DFT results

When Zn(Cd)⁰ (site 2 of 3) in Zn₂Cd₃BeS₆ (P3m1, No. 156) (36-atom cell, from the pure elements) is calculated with DFT (PBEsol), the formation energy is -0.6 eV.
When W(S)⁰ (next to 1 Mo and 2 W) in Mo₂WTaS₈ (Pmm2, No. 25) (24-atom cell, from the pure elements) is calculated with DFT (r2SCAN) (remark: doubtful: it includes the strain energy of another functional's geometry), the formation energy is 5.0 eV.